DFT results

Q: What does r²SCAN+rVV10 give for the (11-20) surface plane of cesium hexafluorobismuthate (R-3) (d_slab = 4.1 Å)?
A: The ionization potential is 9.9 eV.

Task: estimate the DFT-PBEsol result for the (11-20) surface of AlBN2 (R3m) (5.7 Å film).
Answer: ionization potential 5.3 eV